Rb3TlBr4 (I4/mmm)
functional: r2SCAN+rVV10 shifted to the HSE06 gap
refractive index perpendicular to the c axis at 589 nm: 1.81
refractive index for 589 nm light polarised parallel to the c-axis: 1.79